Simulation summary

amorphous oxide of In and Ga in the atomic ratio 1:5, O atom (bonded to 3 Ga; 3.18 Å from the defect) at an O vacancy holding one H (charge -1; as H on metal; the missing O was bonded to 3 Ga; nearest metals Ga at 2.1 Å, Ga at 2.2 Å, Ga at 2.3 Å, Ga at 3.1 Å and Ga at 3.7 Å) / LAK on r²SCAN geometries (remark: such values missed their lab check; a learned potential made the glass; metals trap two of the electrons, and in HSE06 such forms are almost never as stable as charge +1; includes a lasting rearrangement of the glass) / ¹⁷O NMR quadrupolar coupling parameter C_Q 4.61 MHz
bare Cu(111) surface, Hf(NO3)4 adsorbed on a full inhibitor layer of acetic acid (bound by AcOH → C2H3O2* + ½ H2; 6.7 per nm²), less one molecule per cell,, surface cell area 1.48 nm² / rev-vdW-DF2//r²SCAN+rVV10 (remark: not checked against measurements) / non-dissociative adsorption energy (negative if bound) -0.62 eV
monoclinic zirconium dioxide, cerium atom occupying a zirconium lattice site / DFT-r2SCAN / no. of unpaired electrons for defect charge +2 0.0 / no. of unpaired electrons for defect charge 0 0.0 / no. of unpaired electrons for defect charge -1 1 / Ce site-projected magnetic moment inside the PAW augmentation sphere, defect charge -1 0.89 Bohr magnetons
OH-terminated amorphous Al2O3 (7.2 OH nm⁻²), reaction O-H* + MoCl5 → O-MoCl4* + HCl at a full inhibitor layer of bis(dimethylamino)dimethylsilane (bound by SiMe2(NMe2)2 + H* → SiC4H12N* + C2H7N; 1.8 per nm²), less one molecule per cell,, 1.11 nm² surface unit cell, gas-phase pressure of 10 Pa / transition-state theory on HSE06-D3(BJ)//r²SCAN+rVV10 (remark: not checked against measurements; one patch of a glass that a learned potential made; the slab has a lower form; with estimated vibrations) / log10 of the net turnover frequency in s⁻¹ at 250 °C, neglecting competing reactions 4.1 / log10 of the net turnover frequency in s⁻¹ at 400 °C, neglecting competing reactions 4.1 / log10 of the net turnover frequency in s⁻¹ at 550 °C, neglecting competing reactions 4.0